A (001)-oriented surface of orthorhombic Ba2Si5N8 (Pmn21) was studied in r2SCAN+rVV10 (remark: may be polar), where its surface energy σ equals 2.25 J m⁻².

Within r²SCAN, a (10-10)-oriented surface of hexagonal TaRhGa (P-62m) is found to have a surface energy σ of 2.23 J m⁻².

Within r²SCAN, a (301)-oriented surface of tetragonal Hf2ZrSi2 (P4/mbm) is found to have a surface energy σ of 2.24 J m⁻².

Within r²SCAN, the (112) surface of SrPdGe3 (I4mm) is found to have a surface energy σ of 0.78 J m⁻².